Computed values

Crystal, Space group, Case, Theory, Remark, Vacuum work function [eV]
V2Ga2O7, "C2/m, monoclinic", "(110)-oriented surface, 4.9 Å thick film", GGA-PBEsol, -, 4.50
TiCoAl, Cmcm, "(100) surface, 7.7 Å film", MS-PBEl, -, 3.95
Ti3B4, "Immm, orthorhombic", "(010)-oriented surface, 4.8 Å thick film", GGA-PBEsol, -, 4.37
CoRuSc2, "Fm-3m, cubic", "(110)-oriented surface, 11.0 Å thick film", HSE, -, 3.79
SnHf2, -, "(001) thin film, approx. thickness 14 Å, Ti instead of the outermost Hf", r²SCAN, -, 3.29
CrAl12, -, "(001) film, about 8 Å thick, with Ga for the outermost Al", HSEsol, doubtful, 4.31
Au2Sr4N, "I4/mmm, tetragonal", "(001)-oriented surface, 15.7 Å thick film", HISS, -, 2.62
Mo2VTiN4, "P-6m2, hexagonal", "(11-20)-oriented surface, 7.0 Å thick film", GGA-PBEsol, -, 3.91
Rh5Y4Sr, "P4/mmm, tetragonal", "(110)-oriented surface, 9.6 Å thick film", r²SCAN, -, 3.40
ScIrCoGa, F-43m, "(110) surface, 12.9 Å film", HSE, "doubtful: the cells may be in different spin or electronic states, so their differences needn't come from the stated change", 4.17
NiZnLaGe2, "I-4m2, tetragonal", "(100)-oriented surface, 8.3 Å thick film", r2SCAN+rVV10, -, 3.95
L21 AlPd2Ti, -, "(110)-oriented surface, 15.3 Å thick film", GGA-PBEsol, -, 4.36
WAs, "I4_1md, tetragonal", "(110)-oriented surface, 7.1 Å thick film", r²SCAN, -, 4.52
RuV, -, "(110) thin film, approx. thickness 13 Å, Co instead of the outermost Ru", r²SCAN, doubtful, 4.14
TaW4Mo, P21/m, "(010) surface, 8.9 Å film", r2SCAN+rVV10, -, 4.86
WNb2S5Se, "Cm, monoclinic", "2D sheet, 2-layer slab", vdW-DF, doubtful, 6.02